First-principles data

formula	symmetry	case	theory	remark	specific surface energy [J/m²]
Si4ON4(100) slab	Pmc2_1, no. 26	-	r2SCAN meta-GGA	-	2.32
Cd2TeS	R3m	(11-20) surface	r2SCAN meta-GGA	-	0.24
LaAcO2Te(010) slab	Pmmn, no. 59	-	r2SCAN+rVV10	-	0.86
Ti5SnTe2(101) slab	I4/mcm, no. 140	-	r2SCAN+rVV10	-	1.17
GeSiB5(001) slab	C2, no. 5	-	r2SCAN+rVV10	-	2.70
SrAcGaTiO6	P4/nmm	(211) surface	r2SCAN meta-GGA	-	1.29
Cu2ZnSiSe2S2(30-1) slab	C2, no. 5	-	r2SCAN meta-GGA	-	0.51
CaFe2Co2(103) slab	I4/mmm, no. 139	-	r2SCAN meta-GGA	-	1.52
Fe3Cu(210) slab	Fm-3m, no. 225	-	r2SCAN meta-GGA	-	2.26
Cu3Ta7O19	P21/m	(001) surface	r2SCAN+U	-	1.07
CsTaW2N6	I41/amd	(103) surface	r2SCAN meta-GGA	-	1.25
LiTi6N7(12-32) slab	R-3, no. 148	-	r2SCAN meta-GGA	-	1.44
KErO2(10-14) slab	R-3m, no. 166	-	r2SCAN meta-GGA	-	0.70
MgSc2S4	Fd-3m	(100) surface	r2SCAN meta-GGA	may be polar	0.89
HgBi2	P-3m1	(01-11) surface	r2SCAN+rVV10	-	0.41
Cs3TaSb8(110) slab	C2, no. 5	-	r2SCAN meta-GGA	may be polar	0.16